zinc blende Si0.5Ge0.5, uniaxial [001] strain of +2%, laterally clamped; HSE06; mean nearest-neighbor separation: 2.418 Å; minimum first-shell distance around Ge: 2.418 Å; longest Ge–neighbour distance in the first coordination sphere: 2.418 Å
Co4Pd3 (No. 166); PBEsol; density: 10.60 g/cm³; mean nearest-neighbor separation: 2.490 Å; unit-cell edge length a: 2.618 Å; c: 43.95 Å; average distance from the Pd site to its 12 nearest neighbors: 2.650 Å